{"compound": "amorphous Zn79Ge21 oxide", "method": "DFT-r2SCAN", "remark": "a learned potential made the glass", "zero-frequency dielectric constant": 11.7}
{"compound": "non-crystalline Al0.77B0.15Y0.08O1.5", "method": "DFT-r2SCAN", "remark": "a learned potential made the glass", "zero-frequency dielectric constant": 8.19}
{"compound": "non-crystalline SiO2-Al2O3-Y2O3 (15.8 mol% Al2O3 and 15.8 mol% Y2O3, balance SiO2)", "method": "DFT-r2SCAN", "remark": "a learned potential made the glass", "zero-frequency dielectric constant": 7.67}
{"compound": "non-crystalline Hf0.92Lu0.08OxNy (N/(N+O) = 0.5)", "method": "DFT-r2SCAN", "remark": "a learned potential made the glass", "zero-frequency dielectric constant": 25.1}
{"compound": "non-crystalline S16Sb60Si7Te17", "method": "DFT-r2SCAN", "remark": "a learned potential made the glass", "zero-frequency dielectric constant": 41.1}
{"compound": "non-crystalline H0.45C0.35Si0.2 (2.298 g/cc)", "method": "DFT-r2SCAN", "remark": "a learned potential made the glass", "zero-frequency dielectric constant": 6.51}
{"compound": "non-crystalline SiO2-B2O3-CaO (25.4 mol% CaO and 15.6 mol% B2O3, balance SiO2)", "method": "DFT-r2SCAN", "remark": "a learned potential made the glass", "zero-frequency dielectric constant": 5.83}
{"compound": "amorphous Si20Ge14Se50S16", "method": "DFT-r2SCAN", "remark": "a learned potential made the glass", "zero-frequency dielectric constant": 6.50}